Computed values

formula  symmetry  case  functional  remark  result
ZnFr2F4  I4/mmm  -  r2SCAN  -  electron effective mass m* 0.37 m0
L10 PtNi  -  -  HSE06  -  V/N 13.6 Å³ per atom
InPO4  I4_1/amd  at the lattice parameters of LuPO4  HSE06  -  theoretical Eg (direct) 4.706 eV
Ga4BSb5  R3m  on the lattice of Al4BSb5  r2SCAN  -  average nearest-neighbor distance ⟨dNN⟩ 2.555 Å; mean distance between the gallium site and the 4 closest atoms 2.640 Å
CdAt2  R-3m  -  rVV10  -  V/N 39.7 Å³ per atom
ordered Bi2Se0.5Te2.5  R-3m  under uniaxial strain of +1.6% in the [1-100] direction  r2SCAN+rVV10  -  lowest Γ-point phonon frequency excluding acoustic modes (imaginary reported as negative) 15.20 1/cm
SnTiO3  P21/m  on the lattice of PbTiO3  r2SCAN  -  average nearest-neighbor distance ⟨dNN⟩ 1.900 Å; mean distance between the tin site and the 5 closest atoms 2.476 Å
Pd2YBaP2  P-3m1  -  r2SCAN  -  electrical resistivity at 300 K 21.2 micro-ohm cm
CdPtH6  R-3  on the lattice of PdPtH6  r2SCAN  -  lowest Γ-point phonon frequency excluding acoustic modes (imaginary reported as negative) 27.20 1/cm
Ru2CaGeAs  I4mm  -  HSEsol  -  V/N 17.4 Å³ per atom
ZnMg3N  Pm-3m  -  SevenNet-0 (machine-learned potential)  -  polycrystalline longitudinal sound velocity 5.093 km/s; vt (polycrystal) 2.588 km/s; θD^el 339.9 K
CoRhTa  P6_3/mmc  -  rSCAN  -  V/N 13.7 Å³ per atom
AgLaMgCa  F-43m  -  r2SCAN+rVV10  -  E_form -0.15 eV/atom
Pt3TiS6Te2  P3m1  -  HSE06+D3(BJ)  -  electronic DOS in a window of about ±0.4 eV centered on the Fermi energy 0.456 states/eV per atom; spin polarization near the Fermi level 16.11 %; highest spin moment of any atom 0.228 Bohr magnetons
YAcRb2S4  P2/m  -  PBEsol  -  lowest Γ-point phonon frequency excluding acoustic modes (imaginary reported as negative) 57.57 1/cm; average high-frequency dielectric constant 4.779; isotropically averaged refractive index n(λ → ∞) 2.186
Al2In3PSb4  R3m  under biaxial strain of +2% in the (0001) plane  PBEsol  without LO-TO splitting  top zone-centre optical mode 407 1/cm
Cu2Ti  P6/mmm  -  BEEF-vdW  -  V/N 13.6 Å³ per atom
Ni2Cu3Ru  P3m1  -  LAK  doubtful: it includes the strain energy of another functional's geometry  E_form 0.15 eV/atom
PbHf3Ba4O12  P4/mmm  -  r2SCAN  -  electron effective mass m* 0.50 m0
BaSb2O4  R-3m  -  G0W0+BSE  -  binding energy of the first direct exciton 0.563 eV; energy of the first bright exciton 3.003 eV; refractive index at 589 nm including excitonic effects 2.509
FrTl2NbS4  I-42m  -0.8% uniaxial strain along [110]  rev-vdW-DF2  -  theoretical band gap 2.51 eV
SnHf2S6  P-3m1  -  rVV10  -  V/N 23.0 Å³ per atom
NbRbS2  P-6m2  at the lattice parameters of KNbS2  r2SCAN  -  average nearest-neighbor distance ⟨dNN⟩ 2.653 Å; mean distance between the rubidium site and the 14 closest atoms 3.369 Å
LiIn4I5  R-3m  at the lattice parameters of Ag4LiI5  HSE06  -  electronic DOS in a window of about ±0.2 eV centered on the Fermi energy 0.017 states/eV per atom
In2N  R-3m  on the lattice of Sc2N  HSE06+D3(BJ)  -  lowest Γ-point phonon frequency excluding acoustic modes (imaginary reported as negative) 34.41 1/cm
GaPdRhCa2  Imm2  -  HISS  -  theoretical band gap 0.00 eV
Cs3Li3Sb2  R-3m  -  r2SCAN+D3(BJ)-ATM  -  lowest Γ-point phonon frequency excluding acoustic modes (imaginary reported as negative) 33.16 1/cm; average high-frequency dielectric constant 5.378; isotropically averaged refractive index n(λ → ∞) 2.319
InHf3N4  Pm-3m  -  LDA  -  V/N 11.6 Å³ per atom
nine-layer rhombohedral RuBaO3  -  shear strain of +1.8% between the [1-100] and [11-20] directions  r2SCAN  -  theoretical band gap 0.00 eV
RuW2NbC4  Cmm2  -  PBEsol  without LO-TO splitting  top zone-centre optical mode 697 1/cm
AlIr2HfCa  I-4m2  -  SOGGA11  -  V/N 20.6 Å³ per atom
Mg2Ca4Sb3As  Cm  at the lattice parameters of Sr4Mg2Sb3As  r2SCAN  -  lowest Γ-point phonon frequency excluding acoustic modes (imaginary reported as negative) 61.32 1/cm; average high-frequency dielectric constant 8.514; isotropically averaged refractive index n(λ → ∞) 2.918